First-principles data

compound  symmetry  method  remark  direction-averaged hole mass mh (harmonic mean) [mₑ]
SrCaLa4O8  Amm2  MS-PBEl  doubtful  2.713